DFT results

Br4 Ca2 Cl2 K1 Na1 (space group Amm2) | r2SCAN+D3(BJ) | static permittivity: 7
Ba1 F6 Ti1 (space group R-3m), uniaxially strained by +2.4% along [11-20] | r2SCAN | static permittivity: 11